Calculated properties

According to DFT (PBEsol), the band of the bend of OH bonded to Si (the 2nd highest in wavenumber of 3 such; one mode per cell) at the reacting site after the step O-SiH2I* + H2O → O-SiH2(OH)* + HI (earlier: SiH2I2 binds at O-H and loses I as HI) on (101) surface of α-cristobalite SiO₂ with 4.9 Q³ silanols/nm² (1.6 nm² cell) (remark: not checked against measurements; the product may have lower forms; rough, from few k-points) has an IR intensity per cell summed over both in-plane directions of 160 km/mol. According to DFT (PBEsol), the band of the antisymmetric N-H stretch of NH2 bonded to Si (one mode per cell) at the reacting site after the step NH3(g) → NH2* + H* (at the two atoms of one dimer (bare Si and bare Si)) on adsorbate-free Si(001)-(2x1) (2.4 nm² cell) (remark: not checked against measurements; the product may have lower forms) has an IR intensity per cell with the field normal to the surface of 0.0 km/mol.